Calculated properties

trigonal PtS2 (P-3m1), +0.8% (0001) biaxial strain
functional: r2SCAN+D3(BJ)-ATM
remark: doubtful: it relaxed to a cell whose proportions differ from the given one's by over 8%
lowest zone-centre optic mode frequency (negative when imaginary): 303.4 cm-1